{"formula": "aluminum on Si sites in the B20 CoSi(001) / Ti-terminated TiN(111) coincidence interface", "case": "one solute atom per 1.15 nm², matched at 6:15 surface cells, rotated by 0°, TiN strained by 1.5% and -2.4%", "xc": "DFT (r2SCAN)", "remark": "not checked against measurements; an idealized interface, with no sites tried inside the TiN; the host has moments that may be an artifact; the interface was relaxed in a higher electronic state; the conductor would break within itself first", "energy of segregation to the TiN free surface created by fracture, from a substitutional site in bulk CoSi (negative if exothermic) [eV]": 2.27}